Simulation summary

At the DFT (PBEsol) level, a (001)-oriented film of DyTiGe (thickness of about 8 Å, with substitution of the outermost Dy by Sc) shows an average DOS within approximately ±0.2 eV of the Fermi level of 0.910 states/eV per atom, a spin polarization near the Fermi level of -9.55 % and a maximum local spin moment of 0.103 Bohr magnetons.
At the DFT (PBEsol) level, a neutral arsenic vacancy defect (Vac_{As}) in HfNi7As2 (I4/mmm, No. 139) (periodic cell with 50 atoms) shows an average DOS within approximately ±0.4 eV of the Fermi level of 0.480 states/eV per atom.
At the EAM (force field) level, TiTaW2 (Imm2, No. 44) shows a compression modulus of 207 GPa.
At the r2SCAN meta-GGA level, LaPuBr6 (P-3, No. 147) shows a total magnetic moment per atom of 0.62 Bohr magnetons per atom.
At the HSEsol level, the (110) surface of Ti5Mo (P-1, No. 2) (7.9 Å slab) shows a theoretical band gap Eg of 0.00 eV.
At the DFT (PBEsol) level, the (100) surface of Ta5Mo (C2/m, No. 12) (19.6 Å slab) shows a workfunction of 3.91 eV.
According to SevenNet-l3i5 (machine-learned potential), the (010) surface of Sc3Hf2NbN6 (C2/m) (14.1 Å film) has a surface energy γ of 2.30 J/m^2.
At the HSE06 hybrid DFT level, a neutral chromium vacancy defect (Vac_{Cr}) (site 2 of 4) in Ta3Cr8Ga (P3m1, No. 156) (36-atom supercell, referenced to the pure elements) (remark: doubtful: it includes the strain energy of another functional's geometry) shows a ΔEf of 1.47 eV.